Calculated properties

* Nb2V2Pt (Pm), Pm order with 52% unlike pairs: revTPSS (remark: doubtful: it includes the strain energy of another functional's geometry) formation energy -0.2 eV per atom
* Co2Ag2Ir3 (#8), biaxially strained by -1.6% in the (001) plane: HSE06 hybrid DFT (remark: doubtful: the cell isn't fully relaxed) density of states within about 0.2 eV of the Fermi level 0.312 states/eV per atom, spin polarisation near the Fermi level 8.92 %, largest spin moment on one atom 2.368 μB, energy relative to the unstrained cell -1.019 meV/atom, mean in-plane stress, positive in tension -3.999 GPa